1. strontium niobium oxide (SrNb2O4) (space group Pbcm, no. 57), (001) surface, against: GaN: band alignment (HSE06, as a correction to r²SCAN) barrier for electrons from GaN by HSE06 1.65 eV, barrier for holes from GaN by HSE06 -2.99 eV, limiting barrier from GaN by HSE06 -2.99 eV
2. ordered inverse spinel Mg2O4Ti(001) surface: band alignment (HSE06, as a correction to r²SCAN) barrier for electrons from GaN by HSE06 1.30 eV, barrier for holes from GaN by HSE06 0.82 eV, limiting barrier from GaN by HSE06 at the most stable face 0.82 eV